First-principles data

formula & system & theory & r_Ge–Cl (breaking bond) [Å] & Mayer bond order of the breaking Ge–Cl bond & r_H–O (breaking bond) [Å] & Mayer bond order of the breaking H–O bond & Ge···O separation in the nascent bond [Å] & forming-bond Ge-O Mayer BO \\
\hline
gas-phase protonolysis TS for GeCl$_{3}$OCH$_{3}$ + CH$_{3}$OH → GeCl$_{2}$(OCH$_{3}$)$_{2}$ + HCl & singlet path & ωB97X-D3(BJ) & 2.78 & 0.39 & 1.10 & 0.59 & 1.88 & 0.71 \\